Calculated properties

According to r2SCAN meta-GGA, ThRhSn(10-10) surface (space group P-62m) (terminated by a half layer of ThRhSn, with Sn beneath) has an outward relaxation of surface Sn atoms relative to the slab center of 0.19 angstrom, an outward relaxation of surface Rh atoms relative to the slab center of -0.42 angstrom and an outward relaxation of surface Th atoms relative to the slab center of -0.25 angstrom. According to r2SCAN with HSE06 band edges, a vacant Zn site in ordered Cd0.5Zn0.5S (space group P-4m2) (remark: further charges may be stable) has a N_unpaired (q = +2) of 0.00, a N_unpaired (q = 0) of 0.00, a N_unpaired (q = -1) of 1 and a N_unpaired (q = -2) of 0.00. According to r2SCAN+rVV10 with HSE06 band edges, a vacant Ta site in In2Ta3Cl9 (space group C2/m) (8j position, fractional coordinates 0.13, 0.4, 0.14, at the defect's most favourable allowed chemical potentials) (remark: further charges may be stable) has a defect formation energy at the valence band maximum (q = 0) of 2.81 eV, a defect formation energy at the valence band maximum (q = -1) of 3.22 eV, a defect formation energy at the valence band maximum (q = -2) of 3.83 eV and a defect formation energy at the valence band maximum (q = -3) of 5.37 eV. At the HSE06 hybrid DFT level, the (10-1) surface of Sr2SnSbAs (space group P21/m) (ending in Sn over Sb, from the bulk band edges) shows a valence band maximum below the vacuum level of 3.80 eV.